DFT results

According to r2SCAN meta-GGA, PdNiAgIn2 (P3m1) (at 8 GPa) has a bulk resistivity × MFP, c direction of 9.602 10⁻¹⁶ Ω m².

At the DFT (PBEsol) level, tetragonal TaFeIr₂ (I-4m2, No. 119) (lattice parameters set to CrFeIr₂ values) shows a lowest zone-centre optic mode frequency (negative when imaginary) of 159.0 cm-1.

At the r2SCAN meta-GGA level, tetragonal AuHg₂AlS₄ (I-42m, No. 121) shows an atomic volume of 23.3 A^3/atom.

According to HSE06 hybrid DFT, monoclinic Rh₂PtCu₃ (Pm, No. 6) has a computed VBM–CBM gap of 0.00 eV.

At the MACE-MPA-0 (machine-learned potential) level, tetragonal La₂PdZnAs₂O₂ (P-4m2, No. 115) (uniaxial [100] strain of +1.6%) shows a lowest zone-centre optic mode frequency (negative when imaginary) of 51.86 cm-1.

At the PBEsol+D3(BJ) level, AlGaPSb (Pmc21) shows an atomic volume of 23.7 A^3/atom.

At the HSE06 hybrid DFT level, rhombohedral Pb₄GeSe₃Te₂ (R3m, No. 160) (lattice parameters set to Pb₄SnSe₃Te₂ values) shows a lowest zone-centre optic mode frequency (negative when imaginary) of -77.93 cm-1.

At the HSE06 hybrid DFT level, monoclinic SiC (C2/m, No. 12) (uniaxial [100] strain of -2.4%) shows a first-shell Si bond distance (max.) of 1.914 Å and an average Poisson strain of 0.330 %.